Computed values

Within r²SCAN, a (11-20) slab of barium tin telluride (Ba2SnTe3) in P-3m1 (d_slab = 7.1 Å) is found to have an ionisation energy of 3.66 eV.